DFT results

YTiTaIr$_2$ intermetallic (space group I$\bar{4}$m2, tetragonal) was studied in r2SCAN meta-GGA, where its states at the Fermi level per eV per atom of its element (Y 4d) equals 0.91, its states at the Fermi level per eV per atom of its element (Ti 3d) equals 0.72, its states at the Fermi level per eV per atom of its element (Ta 5d) equals 0.58 and its states at the Fermi level per eV per atom of its element (Ir 5d) equals 0.20. Within r2SCAN meta-GGA, LaAlSi (lanthanum aluminum silicide) (space group P$\bar{6}$m2, hexagonal) is found to have a states at the Fermi level per eV per atom of its element (La 5d) of 0.28, a states at the Fermi level per eV per atom of its element (La 4f) of 0.072, a states at the Fermi level per eV per atom of its element (Al 3p) of 0.14 and a states at the Fermi level per eV per atom of its element (Si 3p) of 0.080. Within r2SCAN meta-GGA, Ti$_3$SnO (titanium tin oxide) (space group Pm$\bar{3}$m, cubic) is found to have a states at the Fermi level per eV per atom of its element (Ti 3d) of 1.05, a states at the Fermi level per eV per atom of its element (Sn 5s) of 0.013, a states at the Fermi level per eV per atom of its element (Sn 5p) of 0.16 and a states at the Fermi level per eV per atom of its element (O 2p) of 0.088. Within r2SCAN meta-GGA, Gd$_2$Cr$_2$C$_3$ (gadolinium chromium carbide) (space group C2/m, monoclinic) is found to have a states at the Fermi level per eV per atom of its element (Gd 5d) of 0.50, a states at the Fermi level per eV per atom of its element (Gd 4f) of 0.034, a states at the Fermi level per eV per atom of its element (Cr 3d) of 1.11 and a states at the Fermi level per eV per atom of its element (C 2p) of 0.10. Within r2SCAN meta-GGA, Co$_2$Ni$_6$Cu$_3$ intermetallic (space group R$\bar{3}$m, rhombohedral) is found to have a states at the Fermi level per eV per atom of its element (Co 3d) of 0.97, a states at the Fermi level per eV per atom of its element (Ni 3d) of 0.84 and a states at the Fermi level per eV per atom of its element (Cu 3d) of 0.12. Within r2SCAN meta-GGA, SrPtAs$_2$ (strontium platinum arsenide) (space group P2/m, monoclinic) is found to have a states at the Fermi level per eV per atom of its element (Sr 4d) of 0.095, a states at the Fermi level per eV per atom of its element (Pt 5d) of 0.051, a states at the Fermi level per eV per atom of its element (As 4s) of 0.015 and a states at the Fermi level per eV per atom of its element (As 4p) of 0.093. Within r2SCAN meta-GGA, CoGa$_2$ intermetallic (space group Fddd, orthorhombic) is found to have a states at the Fermi level per eV per atom of its element (Co 3d) of 0.87, a states at the Fermi level per eV per atom of its element (Ga 4s) of 0.051 and a states at the Fermi level per eV per atom of its element (Ga 4p) of 0.23. Zn$_3$Ga intermetallic (space group P2$_1$/m, monoclinic) was studied in r2SCAN meta-GGA, where its states at the Fermi level per eV per atom of its element (Zn 3d) equals 0.007, its states at the Fermi level per eV per atom of its element (Ga 4s) equals 0.064 and its states at the Fermi level per eV per atom of its element (Ga 4p) equals 0.35. Sc3Ni20P6 (space group Fm-3m) was studied in r2SCAN meta-GGA, where its states at the Fermi level per eV per atom of its element (Sc 3d) equals 0.34, its states at the Fermi level per eV per atom of its element (Ni 3d) equals 0.39 and its states at the Fermi level per eV per atom of its element (P 3p) equals 0.19. LiPd$_4$HgP (lithium palladium mercury phosphide) (space group P4/mmm, tetragonal) was studied in r2SCAN meta-GGA, where its states at the Fermi level per eV per atom of its element (Pd 4d) equals 0.15, its states at the Fermi level per eV per atom of its element (Hg 5d) equals 0.018 and its states at the Fermi level per eV per atom of its element (P 3p) equals 0.41. Mg2Zr2Rh3 (space group R-3m) was studied in r2SCAN meta-GGA, where its states at the Fermi level per eV per atom of its element (Zr 4d) equals 0.72 and its states at the Fermi level per eV per atom of its element (Rh 4d) equals 0.26. PtAgSb (platinum silver antimonide) (space group F$\bar{4}$3m, cubic) was studied in r2SCAN meta-GGA, where its states at the Fermi level per eV per atom of its element (Pt 5d) equals 0.41, its states at the Fermi level per eV per atom of its element (Ag 4d) equals 0.10, its states at the Fermi level per eV per atom of its element (Sb 5s) equals 0.088 and its states at the Fermi level per eV per atom of its element (Sb 5p) equals 0.57. Within r2SCAN meta-GGA, CaAg$_4$Al$_8$Si (calcium silver aluminum silicide) (space group P4mm, tetragonal) is found to have a states at the Fermi level per eV per atom of its element (Ca 3d) of 0.30, a states at the Fermi level per eV per atom of its element (Ag 4d) of 0.038, a states at the Fermi level per eV per atom of its element (Al 3p) of 0.28 and a states at the Fermi level per eV per atom of its element (Si 3p) of 0.26. Ti$_3$NiGa$_2$C (titanium nickel gallium carbide) (space group Fd$\bar{3}$m, cubic) was studied in r2SCAN meta-GGA, where its states at the Fermi level per eV per atom of its element (Ti 3d) equals 1.31, its states at the Fermi level per eV per atom of its element (Ni 3d) equals 0.42, its states at the Fermi level per eV per atom of its element (Ga 4s) equals 0.015, its states at the Fermi level per eV per atom of its element (Ga 4p) equals 0.29 and its states at the Fermi level per eV per atom of its element (C 2p) equals 0.048. Within r2SCAN meta-GGA, Mg$_8$RuAg$_2$ intermetallic (space group Immm, orthorhombic) is found to have a states at the Fermi level per eV per atom of its element (Ru 4d) of 0.88 and a states at the Fermi level per eV per atom of its element (Ag 4d) of 0.022. Within r2SCAN meta-GGA, Ti$_6$Al$_2$O (titanium aluminum oxide) (space group P$\bar{3}$m1, trigonal) is found to have a states at the Fermi level per eV per atom of its element (Ti 3d) of 0.89, a states at the Fermi level per eV per atom of its element (Al 3p) of 0.12 and a states at the Fermi level per eV per atom of its element (O 2p) of 0.055. Zn2Ga12Al5 (space group C2/m) was studied in r2SCAN meta-GGA, where its states at the Fermi level per eV per atom of its element (Zn 3d) equals 0.014, its states at the Fermi level per eV per atom of its element (Ga 4s) equals 0.10, its states at the Fermi level per eV per atom of its element (Ga 4p) equals 0.26 and its states at the Fermi level per eV per atom of its element (Al 3p) equals 0.23. ordered Hf$_{0.25}$Zr$_{0.75}$Pd$_3$ (space group P4/mmm, tetragonal) was studied in r2SCAN meta-GGA, where its states at the Fermi level per eV per atom of its element (Hf 5d) equals 0.29, its states at the Fermi level per eV per atom of its element (Zr 4d) equals 0.66 and its states at the Fermi level per eV per atom of its element (Pd 4d) equals 0.050. Within r2SCAN meta-GGA, Hf$_2$ReRh intermetallic (space group Fm$\bar{3}$m, cubic) is found to have a states at the Fermi level per eV per atom of its element (Hf 5d) of 0.14, a states at the Fermi level per eV per atom of its element (Re 5d) of 0.10 and a states at the Fermi level per eV per atom of its element (Rh 4d) of 0.26. Within r2SCAN meta-GGA, VNiPt (space group Pmmm) is found to have a states at the Fermi level per eV per atom of its element (V 3d) of 1.12, a states at the Fermi level per eV per atom of its element (Ni 3d) of 0.65 and a states at the Fermi level per eV per atom of its element (Pt 5d) of 0.26. MnIr$_2$Zn intermetallic (space group Fm$\bar{3}$m, cubic) was studied in r2SCAN meta-GGA, where its states at the Fermi level per eV per atom of its element (Mn 3d) equals 0.55, its states at the Fermi level per eV per atom of its element (Ir 5d) equals 0.66 and its states at the Fermi level per eV per atom of its element (Zn 3d) equals 0.022. Sc$_3$Pt$_2$Ga$_9$ intermetallic (space group Immm, orthorhombic) was studied in r2SCAN meta-GGA, where its states at the Fermi level per eV per atom of its element (Sc 3d) equals 0.69, its states at the Fermi level per eV per atom of its element (Pt 5d) equals 0.17, its states at the Fermi level per eV per atom of its element (Ga 4s) equals 0.038 and its states at the Fermi level per eV per atom of its element (Ga 4p) equals 0.16. La$_5$Ga$_3$ intermetallic (space group P4/ncc, tetragonal) was studied in r2SCAN meta-GGA, where its states at the Fermi level per eV per atom of its element (La 5d) equals 0.83, its states at the Fermi level per eV per atom of its element (La 4f) equals 0.082, its states at the Fermi level per eV per atom of its element (Ga 4s) equals 0.023 and its states at the Fermi level per eV per atom of its element (Ga 4p) equals 0.39. Within r2SCAN meta-GGA, Zn$_2$Ga$_5$Al$_4$ intermetallic (space group P$\bar{1}$, triclinic) is found to have a states at the Fermi level per eV per atom of its element (Zn 3d) of 0.013, a states at the Fermi level per eV per atom of its element (Ga 4s) of 0.13, a states at the Fermi level per eV per atom of its element (Ga 4p) of 0.24 and a states at the Fermi level per eV per atom of its element (Al 3p) of 0.23.